First-principles data

formula  symmetry  case  method  remark  result
CH₂CH* → C₂H₂* + H* on Ni(111)  -  -  harmonic transition-state theory on rev-vdW-DF2  this method missed its lab check on barriers  lg(k_fwd/s⁻¹) at 200 °C 11.0; lg(k_fwd/s⁻¹) at 300 °C 11.3; lg(k_fwd/s⁻¹) at 400 °C 11.5; log10 of the reverse reaction rate per site in s⁻¹ at unit coverages and 300 °C 4.7
pristine TiN(100)  -  surface Ti atom (bonded to 5 N, and to F of the adsorbate; 0.1 Å below the adsorbate-free surface's top heavy atom; one of 2 alike) beside intact adsorbed hexafluorobutadiene, coverage 0.86 per nm²  r2SCAN+rVV10  partly dissociated, with a bond stretched by over 18%; at best metastable, as a reacted form is lower  shortest Ti–N bond length 2.06 Å; maximum Ti–N bond length 2.12 Å; Ti–F(ads) bond length 2.19 Å
silicon carbodiimide nitride  No. 41  point defect Fᵢ  r2SCAN meta-GGA  the guest may have taken a host atom's site  fluorine Bader net charge at a total defect charge of 0 -0.88 e
wurtzite GaN with Be on 4.17% of the cation sites and O on 4.17% of the anion sites  -  stress-free, one quasi-random Ga46Be2N46O2 cell  r2SCAN meta-GGA  the same calculation in r2SCAN+rVV10 missed its lab check  basal-plane high-frequency permittivity ε_∞,11, 3 ∥ c 5.27; high-frequency dielectric constant parallel to the c axis 5.41
F-terminated wurtzite ZnO(101̄0) with 11.9 F/nm²  -  reaction Zn* + 2 F* → Zn vacancy + ZnF2(g) at a top Zn atom (originally bonded to 4 F and 1 O), 1.34 nm² cell  r2SCAN+rVV10  not checked against measurements; the surface is metastable, as it has a lower form  etch product desorption energy 2.76 eV
a-In-Zn-O (cation ratio In:Zn = 1:3)  -  O atom (of those within 4 Å) whose 1s level changes most at an O vacancy (charge +2)  r2SCAN with a full core hole  such values missed their lab check; a learned potential made the glass; some sites include a lasting rearrangement of the glass  mean O K-edge NEXAFS onset of the 3 sites having 4 Zn as bonded neighbours (threshold of 0.25 Mb, spectra broadened by 1 eV and calibrated to the experimental peak of ZnO) 531.43 eV; spectral center of mass of the oxygen K-edge XAS within 528–548 eV, after 1 eV broadening and alignment to the measured ZnO peak, mean over 16 sites 538.49 eV; normalized first moment of the O K-edge XAS over 528–548 eV (1 eV broadening, energy axis aligned to the experimental ZnO peak, lowest of 16 sites) 538.00 eV; O K-edge absorption centroid (528–548 eV, 1 eV broadening, calibrated to the measured ZnO peak, maximum over 16 sites) 538.92 eV; 1σ(E_centroid) for O K-edge XAS over 16 sites 0.26 eV; centroid of the O K-edge X-ray absorption spectrum from 528 to 548 eV, broadened by 1 eV, aligned to the experimental peak of ZnO and averaged over the 4 O sites coordinated by 2 In and 2 Zn 538.28 eV
amorphous InGaZnO4  -  In atom (with a share of the trapped electrons; neighbours O at 2.10, 2.31 and 2.43 Å; nearest metal Zn at 2.64 Å; 2.85 Å from the defect) at interstitial H (charge -1; as a hydroxyl; nearest metals Ga at 2.3 Å, Ga at 2.5 Å, Zn at 2.8 Å, In at 2.9 Å and In at 3.0 Å)  r2SCAN meta-GGA  not checked against measurements; a learned potential made the glass; it may ionize in a larger cell; metals trap two of the electrons, and in HSE06 such forms are almost never as stable as charge +1; includes a lasting rearrangement of the glass; without the cell's charged background, about 0.2 eV higher per unit of positive charge; with the core hole its sign may differ  In 1s binding energy shift without final-state effects, relative to the In average in the defect-free film 0.16 eV; defect-induced initial-state shift in the In 1s binding energy of the same atom -0.25 eV
an isolated pair of neutral V atoms  -  lowest electronic state found, the interaction energy over the bare nuclei's repulsion  scalar-relativistic r2SCAN  not checked against measurements; r2SCAN's free V atom has a configuration that isn't the lowest in CCSD(T)  Coulomb screening factor for atoms 0.8 Å apart 0.0163; Coulomb screening factor for atoms 0.9 Å apart 0.0104; Coulomb screening factor for atoms 1 Å apart 0.00663; Coulomb screening factor for atoms 1.1 Å apart 0.00404; Coulomb screening factor for atoms 1.2 Å apart 0.00226; Coulomb screening factor for atoms 1.3 Å apart 0.00106
amorphous H₁₂Si₁₀₈ (a-Si:H, 10 at.% H)  -  one H2O molecule, at one cell's bottleneck, centred 0.65 Å from the nearest atom of the undisturbed glass, closest contact H to H 1.57 Å  transition-state theory on r2SCAN+rVV10  not checked against measurements; a learned potential made the glass; for the intact gas, which may also react with the glass; what the saddle joins is unconfirmed; uncertain by an order of magnitude or more; a real film may be far more permeable  decimal logarithm of the permeability P (mol m⁻¹ s⁻¹ Pa⁻¹) of that simulation cell in the dilute-gas limit at 200 °C -30.7; decimal logarithm of the permeability P (mol m⁻¹ s⁻¹ Pa⁻¹) of that simulation cell in the dilute-gas limit at 400 °C -26.3
a single Cu adatom on Rh(111) under 3% of biaxial compression  -  -  transition-state theory on PBEsol  not checked against measurements  rate constant k_hop(25 °C) per path, easiest direction 2.6e+10 s⁻¹; rate constant k_hop(100 °C) per path, easiest direction 6.2e+10 s⁻¹
loss of one H atom from adsorbed CH₃CHCH₂ to the surface, forming CH₃CHCH* and H*, on Si-terminated NbSi₂(101̄2)  -  -  r2SCAN+rVV10//rev-vdW-DF2  the same calculation in rev-vdW-DF2 missed its lab check  energy barrier for the surface reaction from the adsorbed initial state 0.93 eV; transition-state energy relative to the gas-phase reactant -0.34 eV
gaseous LuCl3  -  name: lutetium trichloride  r2SCAN-D4//ωB97X-D3(BJ)  not checked against measurements  vertical ionization potential 10.70 eV; adiabatic ionization energy (AIE) 10.51 eV; EA_v 1.56 eV; adiabatic electron affinity (AEA) 1.61 eV; anion vertical detachment energy 1.81 eV
amorphous In-Ga-Zn-O (In:Ga:Zn = 3:1:2)  -  H atom (neighbours Zn at 1.68 Å (which has 3 O), In at 1.84 Å (4 O); nearest O at 2.64 and 2.68 Å) at an O vacancy holding one H (charge +1; as H on metal; the missing O was bonded to 3 In and 1 Zn; nearest metals Zn at 1.7 Å, In at 2.2 Å, In at 2.5 Å, In at 2.6 Å and In at 3.4 Å)  r2SCAN meta-GGA  such values missed their lab check, which had only other elements; a learned potential made the glass; includes a lasting rearrangement of the glass  NQCC C_Q for ²H 0.058 MHz; EFG asymmetry parameter η 0.53
Mo(N(CH3)2)4 adsorbed on Mo(110) precovered with 11.4 H per nm²  -  1.75 nm² cell  optB88-vdW//rev-vdW-DF2  the same calculation in rev-vdW-DF2 missed its lab check on clean surfaces; an adsorbed state may be short-lived  E_ads − E_ads(clean surface), positive if weaker 1.03 eV
Ti(CH3CH(CH3)O)(CH3C(CH3)O) adsorbed on Si/Ti-terminated C54-TiSi2(131) (axes a < b < c)  -  -  rev-vdW-DF2  -  r_max(Ti–C), adsorbate-internal bonds 2.62 Å
wurtzite AlN  P63mc  interstitial C, charge 0, spin 1, about Cs symmetry, nucleus: Al with 4 N at 1.92 to 1.96 Å, 2.49 Å from the atom with the most spin  r2SCAN on HSE06 geometries  the ground state is unsure  e²qQ/h of ²⁷Al 4.58 MHz; net unpaired spin inside the atomic Voronoi polyhedron 0.022 electrons
SiO₂/relaxed Si₀.₅Ge₀.₅(001)  -  mean line of the regular Ge atoms inside the Si0.5Ge0.5 in a stack  PBEsol ΔSCF on HSE06 geometries  one small model of the interface; the alloy is an ordered stand-in  Ge 2p core-level shift vs. GeH₄ gas (solid BE from the Si₀.₅Ge₀.₅ VBM, gas BE from the vacuum level) -7.42 eV
elementary step SiClF₃* → SiF₃* + Cl* on the Si-terminated (011) surface of IrSi (axes b < a < c)  -  -  harmonic transition-state theory on RPBE//rev-vdW-DF2  the reactant is unbound in this method, so this means little  lg(k_fwd/s⁻¹) at 200 °C 2.7; lg(k_fwd/s⁻¹) at 300 °C 4.3; lg(k_fwd/s⁻¹) at 400 °C 5.4
amorphous In-Ga-Zn-O (In:Ga:Zn = 2:1:1)  -  O atom (of a hydroxyl; neighbours In at 2.18 Å (which has 5 O), In at 2.28 Å (6 O), In at 2.38 Å (5 O); H at 0.977 Å; 0.98 Å from the defect) at interstitial H (charge +1; as a hydroxyl; nearest metals In at 2.6 Å, Ga at 2.6 Å, In at 2.7 Å, Ga at 2.8 Å and In at 2.8 Å), 1 eV broadening, energy scale calibrated to ZnO's measured peak  LAK with a full core hole on r2SCAN geometries  not checked against measurements; a learned potential made the glass  cross section at the 1st of 3 maxima in the O K-edge NEXAFS spectrum 1.47 Mb; X-ray absorption cross-section σ at the 2nd of 3 O K-edge peaks 0.76 Mb; σ_abs at the 3rd of 3 O K-edge peaks 0.43 Mb
C11b MoSi2(110) / 4 atomic planes of rock-salt TiN(001) / C11b MoSi2(110) junction  -  listed from the bottom up, matched at 6:12:6 surface cells, strained by up to 2.5%, each crystal's close-packed rows turned from the last one's by 3° then 3°  r2SCAN meta-GGA  an idealized interface  interlayer spacing at the TiN/top MoSi₂ interface 2.56 Å; nearest-neighbor N-Si distance (shortest) across the upper TiN/MoSi₂ interface 2.64 Å; nearest-neighbor N-Mo distance (shortest) across the upper TiN/MoSi₂ interface 2.35 Å; nearest-neighbor Ti-Si distance (shortest) across the upper TiN/MoSi₂ interface 2.55 Å; nearest-neighbor Ti-Mo distance (shortest) across the upper TiN/MoSi₂ interface 2.78 Å
Co(cyclo[C(CHCH₃)CHCHCHCH]) adspecies on the (0001) surface of cobalt  -  -  rev-vdW-DF2  this method missed its lab check  formation energy E_f with respect to solid cobalt and gaseous CH₄ and H₂ 6.79 eV
asymmetric 33.6° grain boundary (-2 -13 5)/(-3 -3 2) (Σ33) in CsCl-type RuAl  -  -  RPBE  not checked against measurements  γ_GB 1.49 J/m^2
single Ru atom adsorbed on a pseudomorphic Co bilayer on Cu(111)  -  -  r2SCAN+rVV10  not checked against measurements; the added element's arrangement is assumed  adatom migration barrier for hopping in the most favourable direction 0.047 eV
charge-compensated La/Ti co-doped polar orthorhombic Hf₀.₅Zr₀.₅O₂ (Pca2_1) with La on 6.25% and Ti on 3.12% of cation sites and vacancies on 1.56% of O sites  -  stress-free, one quasi-random Zr15Hf14La2TiO63 cell, single domain, axis 1 the long one and 3 along the polarization as counted from fluorite  DFT-LDA  not checked against measurements  elastic stiffness coefficient c11 (Voigt notation) 370 GPa; elastic stiffness coefficient c22 (Voigt notation) 375 GPa; elastic stiffness coefficient c33 (Voigt notation) 362 GPa; elastic stiffness coefficient c23 (Voigt notation) 130 GPa; elastic stiffness coefficient c13 (Voigt notation) 126 GPa; elastic stiffness coefficient c12 (Voigt notation) 153 GPa